[vdW-DF3-opt2] In5ZnCa (P4/mmm), Hg(Zn) center, on 1 of 4 sublattice sites (remark: doubtful: it includes the strain energy of another functional's geometry): energy of substitution = 0.16 eV
[MS-PBEl] B20 NiSi, Mg(Si) center, on 1 of 16 sublattice sites (remark: doubtful: it includes the strain energy of another functional's geometry): energy of substitution = -0.69 eV
[PBEsol] Zn4FeHf (F-43m), Ti(Hf) center, on 1 of 4 sublattice sites: energy of substitution = 0.35 eV
[AM05] L12 Ni3Sn (Pm-3m), Zr substituting for Sn, 1 in 8 (remark: doubtful: it includes the strain energy of another functional's geometry): energy of substitution = -0.84 eV
[r²SCAN+SOC] Nb6CN5 (P-6m2), Sn(Nb) center (site 1 of 3), on 1 of 24 sublattice sites: energy of substitution = 5.35 eV
[SOGGA] SnCu2Au2 (P4/mbm), Al(Sn) center, on 1 of 6 sublattice sites (remark: doubtful: it includes the strain energy of another functional's geometry): energy of substitution = -0.16 eV
[PET-MAD-S 1.6 (machine-learned potential)] La5Sn3I (P63/mcm), Se substituting for I, 1 in 4: energy of substitution = -1.64 eV
[r2SCAN] Cu2HgSiS4 (Pmn21), V substituting for Si, 1 in 4: energy of substitution = -0.48 eV
[r2SCAN] In3Sc2La (P4/mmm), Ta(Sc) center, on 1 of 8 sublattice sites: energy of substitution = 2.36 eV
[HSE06] ReUB3 (P6_3/mmc), Hf(U) center, on 1 of 6 sublattice sites: energy of substitution = 0.10 eV
[PET-OMat-S (machine-learned potential)] Th2S3-type Ti2O3 (Pnma), Pb(Ti) center (site 2 of 2), on 1 of 16 sublattice sites: energy of substitution = 7.08 eV
[LDA] MgSc2CSn (P2/m), Cd(Mg) center, on 1 of 6 sublattice sites (remark: doubtful: it includes the strain energy of another functional's geometry): energy of substitution = 0.95 eV